Relaxed structures from a DFT study of Sn on Zn's site at the threading screw (c-type) dislocation in ZnO (P63mc)

They can include metastable forms and reference structures, such as a clean host or a free molecule. Learned potentials proposed many of the starting structures, and made any amorphous part.

The defect in the dipole's cell (O336SnZn335, charge +2), relaxed in r2SCAN:
672
Lattice="17.7143 -19.567 2.6031 20.9673 19.567 -2.603 0 0 10.4225" pbc="T T T"
O 27.638 12.12 -1.483
O 18.044 12.105 -1.398
O 16.457 14.88 -1.409
O 21.225 12.13 -1.266
O 24.435 12.131 -1.293
O 19.606 14.967 -1.177
Zn 14.75 10.232 -1.051
O 22.823 14.956 -1.119
Zn 27.694 10.251 -0.89
Zn 16.379 12.978 -0.862
O 21.186 17.775 -0.88
Zn 16.394 7.476 -0.842
Zn 18.003 10.232 -0.786
Zn 26.079 7.459 -0.721
Zn 21.224 10.25 -0.665
Zn 24.459 10.255 -0.697
Zn 26.08 13.047 -0.705
Zn 19.603 13.056 -0.655
Zn 17.99 4.653 -0.555
Zn 19.61 7.438 -0.645
Zn 22.847 7.454 -0.601
Zn 22.838 13.051 -0.601
Zn 17.97 15.861 -0.585
Zn 21.228 4.661 -0.428
Zn 24.47 4.665 -0.442
Zn 21.216 15.849 -0.433
Zn 29.171 2.053 -0.272
Zn 19.616 1.884 -0.192
Zn 26.081 1.879 -0.195
Zn 22.841 1.885 -0.141
O 5.133 4.657 -0.128
Zn 17.931 -0.888 0.129
Zn 1.885 0.906 0.061
Zn 5.12 0.892 0.072
Zn 37.321 0.902 0.057
O 32.15 1.842 0.112
O 8.31 4.771 0.077
Zn 14.594 -0.882 0.199
Zn 21.185 -0.895 0.153
Zn 24.418 -0.888 0.249
Zn 8.313 0.847 0.177
Zn 33.933 1.061 0.196
O 9.772 2.121 0.162
O 33.973 4.642 0.18
O 29.122 -2.083 0.414
O 9.993 7.453 0.426
Zn 16.332 -3.657 0.536
Zn 27.612 -0.829 0.503
Zn 6.731 3.664 0.484
O 11.444 -4.642 0.617
O 11.651 4.642 0.604
O 11.591 10.252 0.591
Zn 26.007 -3.678 0.665
Zn 11.545 1.528 0.746
O 30.917 -4.624 0.768
O 30.732 4.648 0.771
O 13.215 7.458 0.796
Zn 13.119 -3.582 0.864
Zn 32.436 3.653 0.936
Zn 9.832 3.913 0.918
Zn 8.28 6.568 0.857
O 14.806 10.26 0.929
Zn 27.583 -6.592 1.01
O 29.23 7.448 0.971
O 8.263 -4.617 1.083
O 32.688 -1.934 1.115
Zn 30.807 -1.642 1.07
O 13.45 1.992 1.083
O 14.837 4.691 1.15
O 16.428 7.461 1.137
O 27.622 10.242 1.088
O 16.401 13.071 1.112
Zn 11.555 -6.49 1.247
Zn 29.104 -3.923 1.166
O 9.94 -1.719 1.186
Zn 11.538 6.514 1.224
O 18.021 10.263 1.191
O 27.639 4.614 1.308
O 19.617 7.43 1.333
O 26.026 7.437 1.256
O 21.217 10.268 1.314
O 24.422 10.272 1.282
O 19.607 13.1 1.324
O 26.025 13.09 1.277
Zn 9.947 -9.313 1.399
Zn 30.848 -6.542 1.363
O 5.082 -4.616 1.393
O 17.998 4.606 1.425
Zn 30.914 6.52 1.406
O 22.827 7.442 1.379
Zn 13.133 9.32 1.401
O 22.813 13.092 1.378
O 17.988 15.923 1.398
Zn 9.958 -3.693 1.501
O 24.443 4.619 1.539
O 21.199 15.906 1.546
Zn 8.339 -6.508 1.617
O 6.695 -1.812 1.562
O 35.655 -1.748 1.616
O 29.188 1.778 1.627
O 21.219 4.616 1.552
Zn 29.297 9.33 1.571
Zn 14.733 12.112 1.561
Zn 32.502 -3.848 1.692
O 3.474 -1.807 1.711
O 16.352 1.768 1.685
Zn 13.147 3.819 1.66
Zn 14.753 6.577 1.667
Zn 16.366 9.334 1.715
O 19.589 1.808 1.79
O 22.824 1.815 1.841
O 26.029 1.817 1.8
Zn 27.685 6.545 1.797
Zn 26.054 9.323 1.838
Zn 17.982 12.114 1.834
Zn 27.653 12.089 1.758
Zn 16.349 14.902 1.797
Zn 29.328 3.813 1.879
Zn 17.972 6.513 1.924
Zn 19.598 9.312 1.905
Zn 24.44 12.13 1.94
Zn 6.744 -3.741 1.992
O 1.89 0.982 2.038
O 37.329 0.996 2.026
Zn 16.333 3.719 2.013
Zn 21.212 6.524 2.049
Zn 24.446 6.535 2.022
Zn 22.828 9.328 1.953
Zn 21.205 12.124 1.965
O 17.922 -0.991 2.113
O 21.199 -0.973 2.136
O 5.144 0.981 2.058
Zn 19.578 14.922 2.051
Zn 22.818 14.919 2.112
Zn 3.494 -3.73 2.152
O 14.559 -1.048 2.232
O 24.467 -0.969 2.235
Zn 11.06 -0.66 2.243
O 8.361 1.007 2.176
O 33.989 1.105 2.207
Zn 19.579 3.735 2.218
Zn 26.076 3.764 2.192
Zn 8.253 -0.931 2.258
Zn 34.016 -0.888 2.255
Zn 14.623 0.96 2.301
Zn 22.825 3.743 2.272
O 19.594 -14.9 2.409
O 19.568 -3.747 2.399
Zn 5.109 -0.958 2.416
Zn 37.293 -0.929 2.441
Zn 21.195 17.704 2.351
O 16.325 -14.893 2.48
O 16.313 -3.751 2.514
O 22.824 -3.742 2.453
O 27.722 -0.964 2.505
Zn 1.865 -0.946 2.451
Zn 30.365 0.602 2.47
Zn 17.951 0.948 2.486
O 6.754 3.754 2.474
O 17.964 -12.118 2.613
O 21.216 -12.11 2.591
O 19.586 -9.317 2.641
O 17.956 -6.527 2.621
O 21.2 -6.52 2.583
Zn 21.187 0.955 2.553
Zn 24.406 0.967 2.606
Zn 27.517 0.974 2.646
O 24.431 -12.078 2.722
O 22.821 -9.301 2.687
O 24.45 -6.523 2.709
O 26.071 -3.738 2.651
O 11.548 1.101 2.683
Zn 35.777 1.924 2.743
O 14.698 -12.125 2.805
O 16.339 -9.34 2.752
O 14.713 -6.572 2.819
Zn 19.552 -1.827 2.838
Zn 3.52 1.835 2.772
O 8.346 6.56 2.833
O 26.072 -9.329 2.888
O 13.069 -3.799 2.85
Zn 16.284 -1.805 2.87
Zn 22.799 -1.826 2.897
Zn 6.729 1.823 2.894
O 9.955 3.841 2.87
O 32.432 3.896 2.902
Zn 17.98 -15.858 2.975
Zn 21.214 -15.879 2.966
O 13.089 -9.322 3.021
O 27.673 -6.543 2.986
O 30.88 -1.14 2.983
O 9.974 9.307 3.036
Zn 14.734 -15.828 3.098
O 11.453 -12.124 3.148
Zn 17.958 -4.621 3.139
Zn 21.178 -4.623 3.105
O 29.259 -3.773 3.129
Zn 26.021 -1.827 3.084
Zn 5.107 4.633 3.093
Zn 19.6 -13.07 3.164
Zn 22.813 -13.083 3.22
Zn 19.584 -7.439 3.242
O 11.479 -6.509 3.226
Zn 24.396 -4.63 3.228
Zn 9.828 1.909 3.199
O 11.599 6.487 3.206
Zn 16.372 -13.062 3.266
Zn 17.989 -10.263 3.295
Zn 21.199 -10.258 3.267
Zn 22.793 -7.431 3.288
O 30.909 -6.508 3.342
Zn 14.764 -4.672 3.325
Zn 24.394 -10.239 3.399
O 9.873 -9.315 3.376
Zn 16.38 -7.459 3.353
Zn 13.189 -1.935 3.412
Zn 32.631 2.034 3.358
Zn 8.258 4.671 3.384
Zn 34.156 4.718 3.406
O 30.845 6.513 3.385
O 13.195 9.281 3.381
Zn 13.138 -13.075 3.533
Zn 14.76 -10.258 3.48
Zn 25.994 -7.466 3.49
O 9.753 -3.844 3.469
O 14.798 12.088 3.54
Zn 13.156 -7.448 3.65
O 8.238 -6.552 3.596
Zn 27.546 -4.681 3.562
Zn 29.153 -1.886 3.577
O 13.144 3.574 3.629
O 14.79 6.45 3.641
Zn 9.92 7.429 3.646
O 29.238 9.311 3.551
Zn 27.633 -10.256 3.662
O 32.5 -3.668 3.656
O 16.409 9.276 3.693
O 27.617 12.107 3.736
Zn 11.547 -10.258 3.808
Zn 29.229 -7.456 3.798
Zn 11.535 -4.619 3.816
O 29.162 3.829 3.817
O 27.612 6.54 3.774
O 26.017 9.318 3.816
Zn 11.522 10.224 3.828
O 18.036 12.087 3.81
O 16.445 14.861 3.77
Zn 11.477 4.628 3.858
O 18.009 6.458 3.902
O 19.629 9.279 3.883
O 22.827 9.303 3.932
O 21.22 12.127 3.945
O 24.426 12.143 3.919
Zn 9.941 -7.45 4.017
Zn 30.812 -4.671 3.984
O 6.665 -3.65 3.981
O 11.336 -1.387 3.961
O 16.381 3.642 3.991
Zn 30.958 4.66 4.021
O 21.228 6.474 4.027
O 24.43 6.479 4.001
Zn 13.119 7.42 4.047
O 19.594 14.957 4.035
O 3.45 -3.672 4.132
O 30.824 1.46 4.062
O 22.817 14.961 4.093
O 8.174 -0.794 4.24
O 19.606 3.674 4.196
O 26.047 3.664 4.18
Zn 29.308 7.463 4.19
Zn 14.742 10.209 4.164
Zn 9.548 -2.148 4.337
Zn 32.313 -1.822 4.291
O 34.035 -0.808 4.276
O 14.612 0.843 4.299
O 22.833 3.674 4.251
Zn 14.688 4.596 4.34
Zn 27.68 10.239 4.332
Zn 16.369 12.966 4.335
O 21.165 17.766 4.334
Zn 8.26 -4.762 4.366
O 1.841 -0.886 4.433
O 5.052 -0.878 4.397
O 37.272 -0.86 4.434
Zn 12.757 1.719 4.356
Zn 16.35 7.416 4.366
Zn 17.984 10.21 4.421
O 17.948 0.894 4.462
O 21.211 0.901 4.532
Zn 26.042 7.489 4.502
Zn 21.21 10.247 4.547
Zn 24.44 10.271 4.518
Zn 26.072 13.06 4.51
Zn 5.09 -4.65 4.62
O 24.452 0.896 4.586
O 27.632 0.873 4.612
Zn 27.621 4.779 4.585
Zn 19.587 7.428 4.563
Zn 22.825 7.457 4.614
Zn 19.593 13.041 4.555
Zn 22.828 13.057 4.614
Zn 29.075 2.138 4.74
O 35.966 2.054 4.694
Zn 17.941 4.632 4.659
Zn 17.941 15.783 4.659
O 19.6 -1.865 4.819
Zn 35.643 -1.873 4.811
O 3.574 1.889 4.75
Zn 16.24 1.852 4.812
Zn 21.201 4.655 4.782
Zn 24.439 4.67 4.767
Zn 21.204 15.842 4.783
O 21.217 -15.809 4.945
Zn 6.672 -1.871 4.884
O 16.348 -1.868 4.858
O 22.867 -1.866 4.878
O 6.851 1.865 4.877
O 17.96 -15.787 4.952
Zn 3.465 -1.878 4.953
Zn 19.556 1.877 5.013
O 14.705 -15.709 5.067
O 19.599 -13.021 5.141
O 17.959 -4.638 5.118
O 21.215 -4.638 5.084
O 26.162 -1.862 5.067
Zn 34.43 0.99 5.11
O 10.183 1.877 5.131
Zn 22.808 1.886 5.083
Zn 26.022 1.921 5.119
O 5.177 4.651 5.075
O 16.352 -12.996 5.241
O 22.835 -13.027 5.2
O 21.214 -10.227 5.245
O 19.591 -7.429 5.219
O 24.475 -4.64 5.21
O 17.984 -10.234 5.271
O 16.373 -7.469 5.329
O 22.834 -7.426 5.266
O 14.779 -4.761 5.304
Zn 17.971 -0.885 5.336
Zn 1.96 0.906 5.268
Zn 5.189 0.892 5.286
Zn 37.451 0.937 5.304
O 32.976 2.249 5.281
Zn 18.004 -17.71 5.372
O 24.444 -10.226 5.375
O 13.313 -2.116 5.388
Zn 21.212 -0.894 5.365
Zn 14.77 -0.839 5.412
Zn 8.523 0.882 5.376
O 8.429 4.647 5.353
O 34.169 4.833 5.384
O 13.11 -12.963 5.504
O 14.726 -10.209 5.457
O 26.067 -7.454 5.464
O 27.697 -4.658 5.53
Zn 24.462 -0.89 5.454
Zn 19.606 -14.924 5.641
O 13.089 -7.445 5.632
Zn 19.585 -3.669 5.632
O 29.513 -1.814 5.587
O 10.012 7.441 5.624
Zn 16.386 -14.899 5.737
Zn 16.353 -3.655 5.726
Zn 22.813 -3.677 5.683
Zn 27.728 -0.858 5.679
Zn 6.762 3.66 5.716
Zn 18.007 -12.111 5.848
Zn 21.21 -12.111 5.823
O 11.485 -10.243 5.788
O 29.299 -7.476 5.776
Zn 17.985 -6.47 5.847
Zn 21.199 -6.473 5.818
O 11.433 -4.636 5.813
O 11.649 4.639 5.83
O 11.595 10.239 5.806
Zn 19.601 -9.288 5.873
Zn 22.804 -9.287 5.925
Zn 24.418 -6.484 5.942
Zn 26.026 -3.669 5.906
Zn 31.331 1.395 5.91
Zn 14.791 -12.084 6.028
Zn 24.398 -12.104 5.969
Zn 16.4 -9.316 5.986
O 9.865 -7.456 6
O 30.907 -4.699 5.957
Zn 11.538 -1.54 5.96
O 30.881 4.639 6.006
O 13.208 7.436 6.022
Zn 26.024 -9.323 6.119
Zn 14.802 -6.565 6.07
Zn 13.252 -3.911 6.141
Zn 9.975 3.575 6.063
Zn 8.339 6.483 6.051
O 14.808 10.242 6.14
Zn 27.627 -6.528 6.21
O 29.243 7.456 6.173
Zn 13.16 -9.309 6.25
O 8.241 -4.691 6.341
Zn 29.23 -3.712 6.29
O 9.632 -1.991 6.281
O 32.512 -1.985 6.329
Zn 32.705 3.908 6.259
O 14.82 4.607 6.312
O 16.416 7.431 6.342
O 27.64 10.278 6.31
O 16.432 13.018 6.311
Zn 11.567 -12.105 6.389
Zn 11.542 -6.512 6.429
O 13.139 1.709 6.425
O 18.028 10.234 6.398
Zn 11.527 6.484 6.462
O 19.627 7.422 6.543
O 26.049 7.442 6.481
O 21.227 10.265 6.526
O 24.434 10.276 6.497
O 19.616 13.096 6.535
O 26.04 13.106 6.489
Zn 9.947 -9.317 6.608
Zn 30.826 -6.572 6.605
O 5.078 -4.604 6.6
O 18.005 4.61 6.642
O 27.701 4.615 6.561
Zn 30.931 6.541 6.584
O 22.844 7.436 6.593
Zn 13.137 9.301 6.612
O 22.825 13.095 6.591
O 17.99 15.922 6.634
O 29.466 1.794 6.696
Zn 13.125 3.683 6.728
O 24.485 4.6 6.749
Zn 32.45 -3.917 6.843
O 35.547 -1.822 6.848
O 16.389 1.811 6.81
O 21.243 4.61 6.763
Zn 14.745 6.499 6.839
Zn 29.306 9.34 6.779
Zn 14.745 12.096 6.763
O 21.211 15.907 6.76
Zn 8.325 -6.576 6.866
Zn 9.929 -3.822 6.861
O 3.473 -1.803 6.935
O 6.721 -1.768 6.857
Zn 16.366 9.305 6.917
Zn 30.762 -1.166 6.984
O 34.731 0.892 7.026
O 19.615 1.812 6.994
Zn 29.401 3.748 7.02
Zn 27.713 6.553 7.024
Zn 18.007 12.079 7.047
Zn 16.401 14.821 7.039
O 22.881 1.809 7.063
O 26.187 1.778 7.089
Zn 17.976 6.517 7.133
Zn 19.611 9.302 7.117
Zn 26.073 9.339 7.051
Zn 6.741 -3.717 7.194
O 1.966 0.975 7.249
Zn 16.339 3.739 7.235
Zn 24.466 6.524 7.229
Zn 22.841 9.326 7.164
Zn 21.218 12.123 7.177
Zn 24.458 12.139 7.15
O 18.075 -17.652 7.344
O 17.955 -0.976 7.323
O 21.22 -0.967 7.346
Sn 33.824 -0.777 7.343
O 5.2 0.991 7.269
O 37.487 1.007 7.28
Zn 21.225 6.52 7.259
Zn 19.593 14.919 7.267
Zn 22.835 14.925 7.323
Zn 3.491 -3.728 7.373
O 14.723 -1.012 7.414
O 24.482 -0.973 7.432
O 32.057 0.416 7.373
O 8.551 1.05 7.411
Zn 19.595 3.738 7.422
Zn 26.123 3.741 7.409
Zn 8.443 -0.955 7.482
Zn 12.036 0.628 7.473
Zn 14.834 0.924 7.499
Zn 22.853 3.74 7.485
O 19.638 -14.891 7.619
O 19.585 -3.737 7.612
Zn 5.112 -0.945 7.642
Zn 37.266 -0.911 7.615
Zn 21.193 17.711 7.556
O 16.4 -14.846 7.713
O 16.332 -3.746 7.716
O 22.832 -3.739 7.661
O 27.765 -1.009 7.667
Zn 1.851 -0.947 7.663
Zn 17.973 0.964 7.681
Zn 27.888 0.977 7.749
O 6.778 3.756 7.695
O 18.002 -12.094 7.825
O 21.243 -12.113 7.802
O 17.972 -6.52 7.828
O 21.213 -6.52 7.795
Zn 21.223 0.962 7.757
Zn 24.499 0.964 7.802
O 24.477 -12.126 7.943
O 19.606 -9.31 7.851
O 22.841 -9.316 7.901
O 24.452 -6.526 7.92
O 26.065 -3.734 7.881
O 11.528 -1.127 7.91
O 14.763 -12.039 8.007
O 16.368 -9.308 7.964
O 14.736 -6.554 8.047
Zn 3.582 1.843 7.986
Zn 6.827 1.809 8.044
O 8.365 6.57 8.025
O 26.076 -9.348 8.095
O 13.127 -3.844 8.093
Zn 16.36 -1.816 8.143
Zn 19.579 -1.816 8.055
Zn 22.819 -1.821 8.107
Zn 35.934 1.899 8.118
O 10.022 3.795 8.051
Zn 18.024 -15.856 8.181
Zn 21.249 -15.879 8.175
O 13.099 -9.297 8.231
O 27.67 -6.583 8.183
O 32.405 3.686 8.216
Zn 14.81 -15.821 8.325
Zn 17.979 -4.618 8.341
Zn 21.191 -4.622 8.316
O 29.258 -3.836 8.262
Zn 26.045 -1.803 8.277
Zn 5.133 4.628 8.315
Zn 19.622 -13.066 8.376
Zn 22.833 -13.093 8.436
O 11.484 -12.083 8.372
O 11.476 -6.488 8.412
Zn 24.396 -4.633 8.446
Zn 13.258 -1.915 8.442
O 11.601 6.505 8.442
Zn 16.402 -13.024 8.472
Zn 21.212 -10.261 8.479
Zn 18.007 -10.247 8.511
Zn 19.596 -7.435 8.453
Zn 22.801 -7.443 8.499
Zn 8.326 4.668 8.52
Zn 24.413 -10.276 8.605
O 9.874 -9.284 8.589
Zn 16.406 -7.441 8.582
O 30.907 -6.522 8.583
Zn 14.826 -4.668 8.61
Zn 32.107 1.822 8.648
Zn 9.913 1.932 8.612
Zn 34.144 4.615 8.635
O 30.838 6.481 8.57
O 13.201 9.307 8.591
Zn 14.786 -10.197 8.704
Zn 25.991 -7.486 8.692
Zn 27.558 -4.715 8.721
O 13.332 3.837 8.696
O 14.811 12.111 8.745
Zn 13.214 -12.937 8.773
O 8.285 -6.456 8.84
O 32.576 -3.826 8.811
O 9.929 -3.586 8.829
O 14.844 6.546 8.819
O 29.246 9.297 8.758
Zn 27.636 -10.275 8.872
Zn 13.158 -7.422 8.85
Zn 29.045 -1.986 8.854
O 30.849 -1.318 8.9
Zn 9.921 7.435 8.867
O 16.426 9.32 8.897
Zn 11.552 -10.216 9.024
Zn 29.224 -7.469 9.018
O 29.259 3.581 9.023
Zn 11.552 4.615 9.03
O 27.658 6.474 9.001
O 26.04 9.298 9.028
Zn 11.525 10.232 9.035
Zn 11.6 -4.63 9.068
O 18.027 6.476 9.114
O 19.638 9.287 9.095
O 22.837 9.301 9.142
Zn 30.806 -4.659 9.19
O 6.695 -3.642 9.172
O 11.758 1.372 9.182
O 16.42 3.649 9.224
Zn 30.936 4.664 9.221
O 21.243 6.478 9.236
O 24.449 6.472 9.206
Zn 13.14 7.442 9.236
Zn 9.956 -7.423 9.251
O 3.472 -3.668 9.35
O 34.044 -0.806 9.355
O 19.637 3.677 9.401
O 26.073 3.658 9.386
Zn 29.324 7.458 9.418
Zn 8.381 -4.603 9.534
Zn 10.287 -1.725 9.542
O 8.45 -0.836 9.482
O 14.922 0.791 9.479
O 22.856 3.678 9.462
Zn 6.726 -7.423 9.567
Zn 32.495 -2.05 9.578
O 1.851 -0.887 9.644
O 5.123 -0.886 9.62
O 37.271 -0.87 9.598
Zn 13.543 2.141 9.564
Zn 14.821 4.759 9.598
O 18.038 0.881 9.66
O 21.245 0.894 9.735
Zn 5.13 -4.629 9.833
O 27.736 0.838 9.771
O 24.47 0.882 9.782
Zn 27.709 4.684 9.754
O 19.569 -1.868 10.036
Zn 6.823 -1.85 9.988
O 3.502 1.885 9.965
O 6.744 1.88 10.031
O 16.271 -1.859 10.127
O 22.835 -1.871 10.089
Zn 35.65 -1.854 10.057
Zn 16.414 1.873 10.135
O 35.609 1.888 10.082
O 17.997 -15.779 10.166
O 21.241 -15.803 10.157
Zn 3.502 -1.863 10.15
O 14.733 -15.772 10.325
O 17.927 -4.638 10.324
O 21.192 -4.641 10.295
O 26.095 -1.862 10.267
O 19.597 -13.007 10.355
O 22.835 -13.032 10.414
O 19.569 -7.426 10.432
O 24.443 -4.651 10.425
O 12.943 -1.876 10.373
O 16.343 -12.991 10.453
O 17.962 -10.219 10.488
O 21.203 -10.225 10.456
O 22.816 -7.431 10.476
Zn 18.118 -17.693 10.605
O 24.431 -10.239 10.58
O 16.325 -7.437 10.558
O 14.671 -4.647 10.579
O 13.094 -13.052 10.748
O 14.708 -10.231 10.682
O 26.032 -7.49 10.67
O 27.617 -4.756 10.703
O 13.072 -7.445 10.829
Zn 19.562 -3.675 10.843
Zn 16.414 -14.89 10.92
Zn 19.635 -14.908 10.852
O 27.689 -10.254 10.853
Zn 22.791 -3.681 10.896
Zn 21.215 -12.108 11.035
O 11.482 -10.259 11.002
O 29.3 -7.458 11
Zn 21.184 -6.477 11.028
Zn 17.999 -12.1 11.059
Zn 19.59 -9.286 11.086
Zn 22.799 -9.292 11.132
Zn 17.965 -6.469 11.067
Zn 24.409 -12.119 11.167
Zn 16.372 -9.297 11.2
O 9.877 -7.447 11.226
Zn 24.402 -6.492 11.151
Zn 14.771 -12.109 11.253
Zn 26.008 -9.349 11.332
Zn 14.743 -6.487 11.268
Zn 13.151 -9.299 11.465
Zn 11.56 -12.121 11.593
O 17.96 -17.666 12.58
